First-principles data

formula & space group & theory & result \\
\hline
C13H10Cl2N2PdS & P-1, #2 & r2SCAN+rVV10 & shortest H–C distance 1.08 Å; nearest-neighbour spacing d(N–N) 1.28 Å; shortest N–C distance 1.37 Å; nearest-neighbour spacing d(C–C) 1.38 Å; shortest C–Cl distance 1.73 Å; shortest C–S distance 1.78 Å \\
KNa2PuI6 & R3, #146 & r2SCAN+rVV10 & shortest Pu–I distance 3.11 Å; shortest Na–I distance 3.14 Å; shortest K–I distance 3.39 Å \\